Simulation summary

compound  symmetry  theory  result
monoclinic AgMnH₂Cl₈  #12  r2SCAN+U+rVV10  electron mass (along c) 1.1 m_e; electron mass (along b) 47 m_e
orthorhombic La₃Fe₂Cr₂CmO₁₂  #25  r2SCAN+U  electron mass (along a) 25 m_e; electron mass (along b) 25 m_e; electron mass (along c) 26 m_e
C3H18N3Na3O9S3  R-3  r2SCAN+rVV10  electron mass (in the ab plane) 16 m_e; electron mass (along c) 45 m_e
GdYCBr2  P3m1  r2SCAN+rVV10  electron mass (in the ab plane) 0.33 m_e; electron mass (along c) 2.6 m_e
orthorhombic RbLiSm₂S₄  #63  r2SCAN+rVV10  electron mass (along a) 0.29 m_e; electron mass (along b) 0.76 m_e; electron mass (along c) 1.8 m_e
Ag3Sc3ZrS8  R-3m  r2SCAN  electron mass (in the ab plane) 1.0 m_e; electron mass (along c) 1.9 m_e
CsLiRe2O8  P-3m1  r2SCAN  electron mass (in the ab plane) 7.3 m_e; electron mass (along c) 9.6 m_e
Ra2HgO2I2  C2/m  r2SCAN+rVV10  electron mass (at 12° from [10−1]) 0.38 m_e; electron mass (at 11° from [101]) 0.39 m_e; electron mass (along b) 0.44 m_e
monoclinic barium dihydroxide (Ba(OH)₂)  #14  r2SCAN  electron mass (at 3° from the normal to the bc plane) 0.42 m_e; electron mass (along b) 0.45 m_e; electron mass (at 3° from c) 0.49 m_e
tetragonal Cs₂CaMgSb₂  #115  r2SCAN+rVV10  electron mass (in the ab plane) 0.22 m_e; electron mass (along c) 0.45 m_e
C2H3Cd2N3O5S  C2/c  r2SCAN+rVV10  electron mass (at 20° from the normal to the ab plane) 0.56 m_e; electron mass (along b) 0.61 m_e; electron mass (at 20° from a) 0.63 m_e
monoclinic CsRbAgBi  #11  r2SCAN+rVV10  electron mass (along b) 0.22 m_e; electron mass (at 15° from c) 0.27 m_e; electron mass (at 15° from the normal to the bc plane) 0.29 m_e
rhombohedral CsLaTe₂  #166  r2SCAN+rVV10  electron mass (in the ab plane) 0.53 m_e; electron mass (along c) 0.63 m_e
Y2MgCrO6  P-1  r2SCAN+U  electron mass (at 3° from a) 1.6 m_e; electron mass (at 9° from the normal to the ac plane) 7.7 m_e; electron mass (at 11° from the normal to the ab plane) 42 m_e
rhombohedral Rb₂Zn₃RuF₁₂  #166  r2SCAN  electron mass (along c) 18 m_e
orthorhombic Fe₂OF₃  #74  r2SCAN+U  electron mass (along a) 1.7 m_e; electron mass (along b) 26 m_e
monoclinic Rb₆AlSb₃  #11  r2SCAN+rVV10  electron mass (normal to the bc plane) 0.19 m_e; electron mass (along c) 0.22 m_e; electron mass (along b) 0.45 m_e
trigonal Ba₂Sr₄N₃I₃  #164  r2SCAN+rVV10  electron mass (in the ab plane) 0.59 m_e
C6H4CuNO2  Fdd2  r2SCAN+rVV10  electron mass (along b) 2.1 m_e; electron mass (along a) 3.1 m_e; electron mass (along c) 4.0 m_e
triclinic C₁₆H₁₉NO  #2  r2SCAN+rVV10  electron mass (at 3° from the normal to the bc plane) 5.9 m_e; electron mass (at 24° from [01−1]) 10 m_e; electron mass (at 3° from [011]) 16 m_e
orthorhombic RbSrTiF₆  #74  r2SCAN+U  electron mass (along a) 4.1 m_e
Li2NpN2  P-3m1  r2SCAN  electron mass (in the ab plane) 1.6 m_e; electron mass (along c) 19 m_e
BaPb4S5  Immm  r2SCAN+rVV10  electron mass (along a) 0.27 m_e; electron mass (along b) 0.45 m_e; electron mass (along c) 2.9 m_e
triclinic calcium manganese diphosphate (CaMnP₂O₇)  #2  r2SCAN+U  electron mass (at 11° from [1−10]) 0.49 m_e; electron mass (at 15° from c) 0.53 m_e; electron mass (at 18° from [11−1]) 0.58 m_e
rhombohedral PbCu₂MnCl₆  #148  r2SCAN+U  electron mass (in the ab plane) 0.55 m_e; electron mass (along c) 2.2 m_e
monoclinic C₄H₁₀CoKN₂O₇  #13  r2SCAN+U+rVV10  electron mass (along b) 46 m_e
triclinic EuRhF₆  #2  r2SCAN  electron mass (at 17° from [1−1−1]) 6.3 m_e; electron mass (at 24° from the normal to the ac plane) 12 m_e; electron mass (at 18° from a) 30 m_e
CdGa2Po4  I-4  r2SCAN+rVV10  electron mass (in the ab plane) 0.044 m_e; electron mass (along c) 0.11 m_e
orthorhombic KPdF₄  #63  r2SCAN  electron mass (along c) 0.68 m_e; electron mass (along a) 1.0 m_e
trigonal Cs₃BaCd₂Cl₉  #164  r2SCAN+rVV10  electron mass (in the ab plane) 0.36 m_e; electron mass (along c) 0.62 m_e
tetragonal RbKLi₂Se₂  #99  r2SCAN+rVV10  electron mass (in the ab plane) 0.33 m_e; electron mass (along c) 0.27 m_e
RbOsCl6  R-3m  r2SCAN+rVV10  electron mass (in the ab plane) 30 m_e; electron mass (along c) 28 m_e